{"compound": "monoclinic HfO2", "system": "Va_O-Va_O, global-minimum configuration found for each charge state", "method": "HSE06", "remark": "the pair may not be bound; the supercell may bias an open shell's anisotropy; its two charges lie on unlike sites or axes; not checked against measurements", "transition level above the valence band top at a hydrostatic volume change of -1.5% (+3/+2) [eV]": 3.450, "transition level above the valence band top at a hydrostatic volume change of +1.5% (+3/+2) [eV]": 3.478, "transition level above the valence band top at -2% biaxial strain in the (001) plane (+3/+2) [eV]": 3.573, "transition level above the valence band top at +2% biaxial strain in the (001) plane (+3/+2) [eV]": 3.421, "transition level above the valence band top at -1% strain under uniaxial stress along [100] (+3/+2) [eV]": 3.512, "transition level above the valence band top at +1% strain under uniaxial stress along [100] (+3/+2) [eV]": 3.412}